DFT results

[PET-OMat-S (machine-learned potential)] zincblende GaP in F-43m, No. 216, under biaxial strain of -1% in the (001) plane: strain energy = 1.805 meV atom⁻¹, average in-plane stress (tensile positive) = -1.372 GPa
[GFN1-xTB (tight binding)] Ga₅As₄Sb in Cm, No. 8, +3% strain along the [010] axis, no transverse cell relaxation: strain energy = 6.348 meV atom⁻¹, applied uniaxial stress (σ > 0 for tension) = 2.613 GPa
[r2SCAN+rVV10] HfGe₂SiO₈ in Pm, No. 6, under biaxial strain of +0.8% in the (001) plane (remark: doubtful: it includes the strain energy of another functional's geometry): strain energy = 2.989 meV atom⁻¹
[LDA] Ge₂SbGaTe₅ in P3m1, No. 156, (0001) biaxial strain, ε∥ = -4.5%, ε⊥ = 0: strain energy = 44.67 meV atom⁻¹, average in-plane stress (tensile positive) = -6.667 GPa